Computed values

tetragonal KTiZr2O6 [#123] was studied in DFT-PBEsol, where its mass per unit volume equals 4.571 g/cm^3, its mean nearest-neighbour distance equals 2.169 Å, its lattice constant a equals 4.033 Å, its lattice constant c equals 8.162 Å and its ⟨d⟩ from the Ti site to its 12 NNs equals 2.662 Å.